Simulation summary

1. Ag2TaNbO6 (space group R-3), under uniaxial strain of +2% in the [0001] direction: DFT-PBEsol average electron effective mass 0.44 m₀
2. HfZrTi2O8 (space group C222), biaxially strained by -1% in the (100) plane: DFT-r2SCAN (remark: doubtful) average electron effective mass 0.81 m₀
3. AlTaO4 (space group I41md): DFT-PBE average electron effective mass 1.22 m₀
4. GaSc2BN4 (space group Pm), on the lattice of GaAl2BN4: DFT (LDA) average electron effective mass 0.63 m₀
5. InGaCdO4 (space group R3m), shear strain of +4.5% between the [1-100] and [11-20] directions: DFT-PBE (remark: doubtful: differences from other cells or methods may come from unequal k-meshes, smearings or other settings) average electron effective mass 0.13 m₀
6. orthorhombic tridymite (silicon dioxide) (space group C2221), under uniaxial strain of +4.5% in the [010] direction: revPBE average electron effective mass 0.56 m₀ [measured: SiO2 (amorphous): electron mass = 0.5 m_e (film, tunnelling effective mass, thermally grown thin oxide, Fowler-Nordheim tunnelling)]
7. Si2GeO6 (space group C2): DFT-r2SCAN average electron effective mass 0.52 m₀
8. ScCu2InO4 (space group P-3m1): DFT-r2SCAN average electron effective mass 0.52 m₀
9. Bi2Sb2Se3Te3 (space group R3m), biaxially strained by -2% in the (0001) plane: PBE+D3(BJ) (remark: doubtful: the gap is so narrow that the bands may be inverted) average electron effective mass 0.32 m₀
10. LiBiZr2O6 (space group P4/mmm): mBJ average electron effective mass 0.64 m₀
11. α-beryllium chloride (space group Ibam), biaxially strained by +1.2% in the (001) plane: DFT (LDA) average electron effective mass 0.60 m₀
12. actinium tribromide (space group P63/m): WC average electron effective mass 0.82 m₀
13. Al8P5As3 (space group Pm): DFT-r2SCAN (remark: doubtful) average electron effective mass 0.33 m₀
14. BaInAs (space group P3m1): DFT-r2SCAN average electron effective mass 0.45 m₀
15. CdZnSSe (space group Pmm2), uniaxial [010] strain of +3.6%, laterally clamped: DFT-PBEsol average electron effective mass 0.09 m₀
16. Ge5SiP6 (space group Cm): DFT (LDA) (remark: doubtful: the gap is so narrow that the bands may be inverted) average electron effective mass 0.27 m₀
17. MgZnNBr (space group R3m), under an applied pressure of 0.5 GPa: DFT (LDA) average electron effective mass 0.15 m₀
18. CdZnSn2O6 (space group R3): DFT-PBEsol average electron effective mass 0.18 m₀
19. Pb5Cl2Br8 (space group P4/n): DFT-PBEsol (remark: doubtful) average electron effective mass 0.53 m₀
20. InAl4P5 (space group R3m), uniaxial [0001] strain of +1%, laterally clamped: DFT-PBEsol average electron effective mass 0.33 m₀
21. Cs2PdI6 (space group I4/mmm), biaxially strained by -0.5% in the (001) plane: DFT-r2SCAN average electron effective mass 0.14 m₀
22. Sr2PbSnO6 (space group Fm-3m): DFT-r2SCAN average electron effective mass 0.14 m₀
23. InAl2GaSe6, two-dimensional (2D) nanosheet: GLLB-SC average electron effective mass 0.41 m₀
24. magnesium orthosilicate (space group Fd-3m): AM05 average electron effective mass 0.38 m₀